Simulation summary

DFT-r2SCAN predicts that CaFe2I6 (space group C2/m, No. 12) has a calculated Eg of 0.91 eV.